DFT results

1. α-cristobalite SiO2(101) at a coverage of 4.9 NH2 nm⁻², band of the antisymmetric N-H stretch of weakly hydrogen-bonded NH2 bonded to Si (2 modes per cell) at the reacting site after the step N-H* + HfCl4 → N-HfCl3* + HCl, cell area 1.6 nm²: r²SCAN+rVV10 (remark: one of several forms of this termination; the product may have lower forms) mean internuclear distance r of the bonds taking part in the stretch 1.012 Å, axial component of the bond's Cartesian interatomic force constant 41.9 eV/Å²